Computed values

tetragonal (P42/nmc) HfO2 with Ti on 6.25% of the cation sites, clamped to the polar phase's (111) plane at +3% biaxial strain, in its own lowest orientation, one quasi-random Hf30Ti2O64 cell / PBEsol (remark: not checked against measurements; the tetragonal cell is distorted, and is tetragonal only on average) / minimum pseudocubic lattice parameter 5.055 angstrom / intermediate pseudocubic lattice parameter 5.091 angstrom / max(a$_{pc}$, b$_{pc}$, c$_{pc}$) 5.225 angstrom
gas-phase reaction RhCl3 + SiH4 → RhHCl2 + SiH3Cl / ωB97M(2)//PBE0-D3(BJ) (remark: not checked against measurements; a ground state's spin is unsure; the reactants first form a complex; the products need a change of spin; a lower saddle may have been missed; oxidative addition wasn't searched) / one-step activation enthalpy at 298 K relative to the separated reactants -68.3 kJ mol⁻¹
P* on Al/Co-terminated CoAl(110), phosphorus in the energetically favored site, area density 1.5 nm⁻² / BEEF-vdW on rescaled rev-vdW-DF2 geometries (remark: the same calculation in rev-vdW-DF2 missed its lab check on pure metals) / energy of adsorption per phosphorus atom from PH$_3$ gas with 3/2 H$_2$ gas given off (negative for an exothermic process) -1.38 eV
amorphous mixed oxide of indium, gallium and zinc in the atomic proportions 2:1:1, O atom (bonded to 2 In and 2 Zn; 2.43 Å from the defect) at interstitial H (charge -1; as H on metal; nearest metals Zn at 1.7 Å, In at 2.0 Å, Ga at 2.7 Å, In at 3.2 Å and In at 3.3 Å) / r2SCAN (remark: such values missed their lab check; a learned potential made the glass; usually not the lowest form at this charge) / C_Q(¹⁷O) -3.08 MHz / EFG asymmetry parameter η 0.45
otherwise bare Ge(001)-(2×1) strained −1.5% in plane, reaction SiH2* → SiH* + H* (decomposition of an adsorbed fragment; the group's H moves to a surface Ge atom that is bonded to its site) bridging neighbouring atoms of two dimers in one row (Ge and Ge), surface supercell of 2.48 nm² / HSE06-D3(BJ)//r2SCAN+rVV10 (remark: not checked against measurements) / reaction energy ΔE 0.47 eV / energy of reaction to the product, lowest-energy site found -0.19 eV
bare NiSi(010), in the setting Pnma, whose b is the shortest axis, O atom (bonded to C, and to Si of the surface; accepting an H bond from O) of intact adsorbed acetylacetone (enol), coverage 0.89 per nm² / r2SCAN ΔSCF on r2SCAN+rVV10 geometries (remark: its lab check passed, but had no case like this; the thin slab distorts; the surface is metastable, as it has a lower form) / binding energy of the O 1s photoemission line (zero at the Fermi level, calibrated using one measured line) 532.40 eV
a-InGaZnO$_4$ model prepared by cooling at 270 K/ps, mean spectrum of 8 random O atoms, quenched structure 1, no defects, broadening of 1 eV, energy axis shifted so the ZnO peak matches experiment / r2SCAN with a full core hole (remark: not checked against measurements; a learned potential made the glass) / O K-edge peak absorption cross section (single peak) 0.93 Mb
gas-phase reaction PMe2I → PMe2 + I / PBE0-D3(BJ) / DH_298 (bond dissociation enthalpy) 227.3 kJ mol⁻¹ / entropy of reaction, ΔS$_{rxn}$ (T = 298 K, P = 1 bar) 131 J/(mol K)
Mo(110), with half a layer of O in threefold hollows (2×1), C atom (in C8H8O2Ru; bonded to O and Ru, and to 3 Mo of the surface) of reacted tricarbonyl(1,3-cyclohexadiene)ruthenium (split into C8H8O2Ru (on Mo and O) and CO (on Mo)), coverage 0.89 per nm² / PBEsol ΔSCF on r2SCAN+rVV10 geometries (remark: its lab check passed, but had no case like this; other products may be lower) / binding energy of the C 1s photoemission line (zero at the Fermi level, calibrated using one measured line) 285.46 eV
perovskite SrTiO$_3$ with 1 In substituting for Ti and 1 H interstitial per 4 formula units, lowest in energy of the arrangements tried, cell shape and volume relaxed, space group P1 / PBEsol (remark: not checked against measurements) / calculated bandgap 2.04 eV
polar orthorhombic ZrO$_2$ (space group 29) with cation-site Tm at 12.5% and compensating O vacancies on 3.12% of the O sublattice, zero external stress, random alloy modelled by one Zr$_{28}$Tm$_4$O$_{62}$ SQS / r2SCAN (remark: not checked against measurements; the polar phase is strongly distorted) / ε$_∞$ (mean) 4.87
zinc-blende SiGe in F-43m, Co on Si's site, an ordered alloy, net spin 2 μB at charge -1 and 3 μB at charge -2 / DD-r2SCAN + one-dimensional multiphonon theory with HSE06 coupling (remark: other routes probably dominate; such values missed their lab check badly, and real capture can be far faster) / electron trapping cross-section at 300 K, direct multiphonon mechanism, trap charge -1 before capture 4.2e-22 cm²
Ir(111)-(2×2)-O (θ = 1/4, fcc sites), C atom (bonded to O and 2 C, and to O of the surface) of intact adsorbed acetylacetone (enol), areal coverage of 0.98 per square nanometer / PBEsol ΔSCF on r2SCAN+rVV10 geometries (remark: its lab check passed, but had no case like this; a bond of the surface opens) / binding energy of the C 1s photoemission line (zero at the Fermi level, calibrated using one measured line) 286.73 eV
vapor-phase ligand metathesis of RhCl(PF3)2 with Al(CH3)3 giving Rh(CH3)(PF3)2 and Al(CH3)2Cl / transition-state theory with Eckart tunneling on PW6B95-D3(BJ)//ωB97X-D3(BJ) (remark: not checked against measurements; in ωB97M-V at 300 °C it's limited by collisions, so only an upper bound; overstated, as the saddle lies below the reactants; the pair may be trapped as a complex) / log10 k at 100 °C (high-pressure limit, k in cm³ molecule⁻¹ s⁻¹) -9.5 / log10 k at 200 °C (high-pressure limit, k in cm³ molecule⁻¹ s⁻¹) -9.5 / log10 k at 300 °C (high-pressure limit, k in cm³ molecule⁻¹ s⁻¹) -9.4 / log10 k at 400 °C (high-pressure limit, k in cm³ molecule⁻¹ s⁻¹) -9.4
amorphous mixed oxide of indium, gallium and zinc in the atomic proportions 1:2:1, Ga atom (bonded to 5 O; to 4 O without the defect; 2.86 Å from the defect) at an O vacancy (charge 0; the missing O was bonded to 1 In and 2 Ga; nearest metals In at 1.6 Å, Ga at 1.7 Å, Ga at 2.9 Å, In at 3.1 Å and Zn at 3.4 Å) / r2SCAN (remark: such values missed their lab check; a learned potential made the glass; includes a lasting rearrangement of the glass) / C_Q(⁷¹Ga) 22.1 MHz / EFG asymmetry parameter η 0.77
a Si dangling bond (backed by two N and one O) near the interface of Si2N2O on Si(001), 3.4 Å into the amorphous Si2N2O from interface 2, total charge 0, reaction: Si-H + HF → Si-F + H2 / RPBE (remark: one path at one site in one model; the reactants have a lower arrangement; not checked against measurements) / ΔE$_{IS}$ relative to a lone neutral passivated DB and HF gas 0.71 eV